{"formula": "the reaction NH3* → NH2* + H* on Rh(111) precovered with 1.3 (Cp) per nm²", "case": "1.57 nm² cell", "xc": "harmonic transition-state theory on r2SCAN+rVV10//rev-vdW-DF2", "remark": "the same calculation in rev-vdW-DF2 missed its lab check on clean surfaces' barriers; the slab's lower magnetic state isn't used", "log10(k_1/s⁻¹), forward step, T = 200 °C": 0.7, "log10(k_1/s⁻¹), forward step, T = 300 °C": 2.8, "log10(k_1/s⁻¹), forward step, T = 400 °C": 4.3, "log10 of the site-normalized backward rate constant in s⁻¹ at unit coverages, 300 °C": 2.4, "log10 γ (reaction probability per gas-phase collision with the surface, no blocking by the layer, 300 °C)": -3.7}
{"formula": "bare TiN(100)", "case": "surface Ti atom (bonded to 5 N, and to N of the adsorbate; 0.1 Å below the adsorbate-free surface's top heavy atom) beside intact adsorbed N2, coverage 0.86 per nm²", "xc": "PBEsol ΔSCF on r2SCAN+rVV10 geometries", "remark": "its lab check passed, but had no case like this", "XPS chemical shift of Ti 2p3/2 from the substrate component [eV]": -0.05}